{"formula": "Mg5Pt4Ag", "sg": "No. 123", "xc": "DFT-r2SCAN", "main component V_zz of the EFG tensor at Ag [×10²¹ V/m²]": 4.37, "electric field gradient asymmetry η at the silver nucleus": 0.00}
{"formula": "Rb2Na2PaSe4", "sg": "No. 12", "xc": "r²SCAN+rVV10", "main component V_zz of the EFG tensor at Rb [×10²¹ V/m²]": -1.31, "electric field gradient asymmetry η at the rubidium nucleus": 0.37, "abs(C_Q) for Rb [MHz]": 4.23, "highest nuclear quadrupole resonance frequency of rubidium [MHz]": 2.16, "main component V_zz of the EFG tensor at Na [×10²¹ V/m²]": 0.24, "electric field gradient asymmetry η at the sodium nucleus": 0.01}
{"formula": "Au4SnP10", "sg": "No. 160", "xc": "DFT-r2SCAN", "main component V_zz of the EFG tensor at Sn [×10²¹ V/m²]": -9.33, "electric field gradient asymmetry η at the tin nucleus": 0.00}
{"formula": "Ca2NiRhO6", "sg": "No. 14", "xc": "r²SCAN+U", "main component V_zz of the EFG tensor at Ca [×10²¹ V/m²]": -2.23, "electric field gradient asymmetry η at the calcium nucleus": 0.32, "abs(C_Q) for Ca [MHz]": 2.20, "highest nuclear quadrupole resonance frequency of calcium [MHz]": 0.466, "main component V_zz of the EFG tensor at Ni [×10²¹ V/m²]": -1.23, "electric field gradient asymmetry η at the nickel nucleus": 0.26}
{"formula": "Ba8RhPd2Ag", "sg": "No. 10", "xc": "DFT-r2SCAN", "main component V_zz of the EFG tensor at Ag [×10²¹ V/m²]": 4.61, "electric field gradient asymmetry η at the silver nucleus": 0.57}
{"formula": "Zr3Zn2Ga4", "sg": "C2/m", "xc": "DFT-r2SCAN", "main component V_zz of the EFG tensor at Zn [×10²¹ V/m²]": 3.56, "electric field gradient asymmetry η at the zinc nucleus": 0.12, "abs(C_Q) for Zn [MHz]": 10.5, "highest nuclear quadrupole resonance frequency of zinc [MHz]": 3.14}
{"formula": "Au5Zn5Ga2", "sg": "P-1", "xc": "DFT-r2SCAN", "main component V_zz of the EFG tensor at Ga [×10²¹ V/m²]": -3.78, "electric field gradient asymmetry η at the gallium nucleus": 0.87, "abs(C_Q) for Ga [MHz]": 15.6, "highest nuclear quadrupole resonance frequency of gallium [MHz]": 8.75}
{"formula": "LaYIn4", "sg": "No. 44", "xc": "DFT-r2SCAN", "main component V_zz of the EFG tensor at La [×10²¹ V/m²]": 1.23, "electric field gradient asymmetry η at the lanthanum nucleus": 0.62, "abs(C_Q) for La [MHz]": 6.12, "highest nuclear quadrupole resonance frequency of lanthanum [MHz]": 1.26, "main component V_zz of the EFG tensor at Y [×10²¹ V/m²]": -1.63, "electric field gradient asymmetry η at the yttrium nucleus": 0.43}